transition-state theory on rev-vdW-DF2//r2SCAN+rVV10 run on Cu2O(100) with 5.6 bridging OH per nm² (a model of copper's native oxide), reaction O-H* + WF6 → O-WF5* + HF, 1.43 nm² cell, gas at 10 Pa (remark: this method missed its lab check on sticking probabilities) finished: log10 of the net rate per site in s⁻¹ at 150 °C, ignoring competing reactions = -1.5, log10 of the net rate per site in s⁻¹ at 250 °C, ignoring competing reactions = -1.3, log10 of the net rate per site in s⁻¹ at 350 °C, ignoring competing reactions = -1.1, log10 of the net rate per site in s⁻¹ at 450 °C, ignoring competing reactions = -0.9
DFT (LDA) run on layered hexagonal AlN doped with 33.3 cat% In, held flat, ε_xx = ε_yy = +3% referred to the wurtzite phase's (0001) plane, one SQS realization, Al32In16N48 (remark: not checked against measurements) finished: energy difference from the wurtzite film, E − E_film(wurtzite) = 317.9 meV per formula unit
LC-ωPBE-D3(BJ)/SMD//B3LYP-D4 run on the aqueous reaction H2O + In(OH)2(OInF2(H2O))(H2O) → InF2(OH)(H2O) + In(OH)3(H2O), undissociated molecules at 1 mol/L in pure water, no explicit solvent (remark: checked against only a few measurements) finished: ΔG_rxn at 25 °C = 44.7 kJ/mol
DFT-r2SCAN run on interstitial H in amorphous Ga-Zn oxide (Ga:Zn = 1:5), charge -1, with H bonded to Zn at 1.64 Å, Zn at 1.70 Å, and 2.56 Å from the nearest O (remark: a learned potential made the glass; this method's wavenumbers just missed their lab check) finished: largest harmonic wavenumber of the hydrogen vibrations = 1548 cm⁻¹, Bader charge of the hydrogen atom = -0.43 e